{"formula": "InScSe2", "sg": "#12", "xc": "DFT (PBEsol)", "remark": "doubtful: it relaxed to a cell whose proportions differ from the given one's by over 8%", "DOS near E_F (about ±0.4 eV) [states/eV per atom]": 0.121}
{"formula": "In2AlPAs2", "sg": "Pm", "xc": "CAM-B3LYP", "calculated band gap [eV]": 3.66}
{"formula": "YPd5Al4", "sg": "#123", "case": "lattice parameters set to ScPd5Al4 values", "xc": "HSE06 hybrid DFT", "remark": "doubtful", "DOS near E_F (about ±0.2 eV) [states/eV per atom]": 0.300}
{"formula": "Ti2Nb2IrCu", "sg": "P4/mmm", "xc": "r2SCAN meta-GGA", "DOS near E_F (about ±0.2 eV) [states/eV per atom]": 0.883}